(110) Cd$_2$SeTe surface (Pmc2$_1$, No. 26), 11.5 Å thick film
functional: DFT-HSE06
mean NN distance: 2.661 Å
geometric slab thickness excluding atomic radii: 9.773 Å
minimum distance between any two atoms: 2.532 Å

(101) Fe$_8$Si surface (I4/mmm, No. 139), 12.5 Å thick film
functional: DFT-PBEsol
mean NN distance: 2.378 Å
geometric slab thickness excluding atomic radii: 12.26 Å
minimum distance between any two atoms: 2.351 Å

WPd8 (I4/mmm), (110) surface, 11.6 Å film
functional: DFT-r2SCAN
mean NN distance: 2.679 Å
geometric slab thickness excluding atomic radii: 9.656 Å
minimum distance between any two atoms: 2.652 Å

Ti2IrGe2 (P4/mnc), (101) surface, 9.6 Å film
functional: DFT-r2SCAN
mean NN distance: 2.517 Å
geometric slab thickness excluding atomic radii: 9.129 Å
minimum distance between any two atoms: 2.469 Å

(110) CoAsO$_4$ surface (Imma, No. 74), 6.0 Å thick film
functional: DFT-HSE06
mean NN distance: 1.788 Å
geometric slab thickness excluding atomic radii: 4.303 Å
minimum distance between any two atoms: 1.716 Å

(110) Sc$_5$Co$_4$Sn surface (P4/mmm, No. 123), 6.5 Å thick film
functional: DFT-PBEsol
mean NN distance: 2.642 Å
geometric slab thickness excluding atomic radii: 4.754 Å
minimum distance between any two atoms: 2.480 Å

Bi$_2$SbGaTe$_6$ (Pm, No. 6), sheet, 1 ML
functional: r2SCAN+rVV10
mean NN distance: 2.923 Å
thickness between the outermost atoms: 7.572 Å
unit cell dimension a: 4.212 Å
unit cell dimension b: 7.409 Å

Y$_2$Pt$_4$InAl, (10-10) film, thickness ≈ 8 Å, Ag substituted for the outermost Pt
functional: DFT-PBEsol
mean NN distance: 2.706 Å
thickness between the outermost atoms: 6.836 Å
substituent–host NN distance in the slab: 2.690 Å

(11$\bar{2}$0) GdAl$_2$Si$_2$ surface (P$\bar{3}$m1, No. 164), 6.3 Å thick film
functional: DFT-PBEsol
mean NN distance: 2.566 Å
geometric slab thickness excluding atomic radii: 4.470 Å
minimum distance between any two atoms: 2.474 Å

(100) SrMgAg$_5$ surface (I$\bar{4}$m2, No. 119), 10.8 Å thick film
functional: DFT-r2SCAN
mean NN distance: 2.823 Å
geometric slab thickness excluding atomic radii: 9.864 Å
minimum distance between any two atoms: 2.727 Å

Fr2MoOCl5 (I4mm), (100) surface, 10.9 Å film
functional: DFT-HSE06
mean NN distance: 2.519 Å
geometric slab thickness excluding atomic radii: 10.70 Å
minimum distance between any two atoms: 1.659 Å

(010) Y$_6$RhZn$_5$ surface (Cmmm, No. 65), 22.2 Å thick film
functional: DFT-r2SCAN
mean NN distance: 2.990 Å
geometric slab thickness excluding atomic radii: 19.94 Å
minimum distance between any two atoms: 2.857 Å

(100) Ti$_2$TaNi$_2$Al$_5$ surface (P4/mbm, No. 127), 17.2 Å thick film
functional: DFT-r2SCAN
mean NN distance: 2.479 Å
geometric slab thickness excluding atomic radii: 16.53 Å
minimum distance between any two atoms: 2.281 Å

(0001) Ti$_2$Mo$_5$ surface (R$\bar{3}$m, No. 166), 12.7 Å thick film
functional: DFT-r2SCAN
mean NN distance: 2.589 Å
geometric slab thickness excluding atomic radii: 11.16 Å
minimum distance between any two atoms: 2.419 Å

(100) ScTi$_2$N$_2$ surface (Immm, No. 71), 9.3 Å thick film
functional: DFT-r2SCAN
mean NN distance: 2.061 Å
geometric slab thickness excluding atomic radii: 7.713 Å
minimum distance between any two atoms: 1.962 Å

VP4 (C2/c), (001) surface, 8.1 Å film
functional: DFT-r2SCAN
mean NN distance: 2.211 Å
geometric slab thickness excluding atomic radii: 6.575 Å
minimum distance between any two atoms: 2.185 Å